According to HSE06 on r2SCAN+rVV10 geometries, an unsupported (100) nanosheet comprising 7 cationic layers of antipolar Pbca-Hf0.5Zr0.5O2 (orientation given in the axes of a 10.0 × 5.2 × 5.1 Å cell, Hf planes alternating with Zr planes, both faces clean) (remark: not checked against measurements; the k-mesh can miss a band edge) has an ionisation energy I measured to the upper of the slab's two vacuum levels of 8.17 eV, an ionization potential (IP) at the face with the lower vacuum level of 8.03 eV, an electron affinity (EA) at the higher-vacuum-level face of 3.11 eV, an electron affinity relative to the lower of the film's two vacuum levels of 2.97 eV and a calculated bandgap energy (counting any surface states) of 5.1 eV. At the r2SCAN+rVV10 level, a substrate-free HfO2 film with a thickness of 7 cation layers, cut parallel to the (010) plane of the polar Pca21 crystal (c as the polar axis, unpassivated) (remark: not checked against measurements; the k-mesh can miss a band edge) shows an ionisation energy I measured to the upper of the slab's two vacuum levels of 7.44 eV, an ionization potential (IP) at the face with the lower vacuum level of 7.22 eV, an electron affinity (EA) at the higher-vacuum-level face of 3.12 eV, an electron affinity relative to the lower of the film's two vacuum levels of 2.91 eV and a calculated bandgap energy (counting any surface states) of 4.3 eV. At the one-shot HSE06 on r2SCAN+rVV10 orbitals and geometries level, a free-standing (001) film of 6 cation layers cut from polar orthorhombic (Pca21) ZrO2 (polar axis c, with 1 × (F⁻ added on the positive face and H⁺ added on the negative face) per 27 Å² cell) (remark: this method missed its lab check; sensitive to the arrangement of H; the k-mesh can miss a band edge) shows an ionization energy (IE) from the bulk VBM at the face with positive polarization charge of 7.34 eV and a bulk-referenced ionization potential of the negatively polarized surface of 7.56 eV.